DFT results

Compound  Space group  Functional  Remark  Total magnetic moment per atom [μB/atom]
rhombohedral Bi6VO12  No. 148  r2SCAN+rVV10  -  0.0
rhombohedral Ca6Co3RhO12  No. 148  r2SCAN+U  -  0.2
Pd16S7  I-43m  r²SCAN  -  0.0
monoclinic LiCr2P5O16  No. 7  r2SCAN+U  the magnetic order is undecided  0.0
tetragonal Sc4SiSe3  No. 139  r²SCAN  -  0.0
Mg3ZnFe4P16O48  P2  r2SCAN+U  -  0.0
Ca2RhCu3  R-3m  r²SCAN  -  0.0
Ni5RhIn3PbSn2  Pmm2  r²SCAN  the magnetic order is undecided  0.0
monoclinic GaAl3N4  No. 6  HSE  -  0.0
1T-TiS2  P-3m1  r2SCAN+D4  -  0.0
orthorhombic Zr3TiO8  No. 42  r²SCAN  -  0.0
NaCl-type strontium oxide  -  HSE  -  0.0
NdTe3  Cmcm  r2SCAN+rVV10  4f moments left out  0.0
monoclinic Zr8O2N3  No. 12  HSE  -  0.0
monoclinic Cu2ZrSe3  No. 12  r²SCAN  -  0.0
ZnIn2SnSb4  I-42m  r2SCAN+rVV10  -  0.0